Computed values

We ran PBE+D3(BJ) on As2PI [P3m1, no. 156] and found that its formation energy is 0.00 eV/atom.
We ran PBEsol on bcc elemental rubidium and found that its lattice constant a is 5.545 Å, its density is 1.665 g/cm³, its mean distance to the nearest neighbour is 4.802 Å, its shortest distance from Rb to its first shell of neighbours is 4.802 Å and its longest distance from Rb to its first shell of neighbours is 4.802 Å. Experimentally, it has a = 5.585 Å (bcc, 0 K) and a density of 1.532 g/cm³ (body-centered cubic).
When Na2Mg2CS [P4mm, no. 99] ((001)-plane biaxial strain: -1.5%) is calculated with PBEsol, the volume is 17.6 Å³/atom.
We ran RPBE on Ge2Sn3S5Se5 [P3m1, no. 156] (remark: doubtful: the gap is so narrow that the bands may be inverted) and found that its hole mass (harmonic mean over directions) is 0.686 m_e.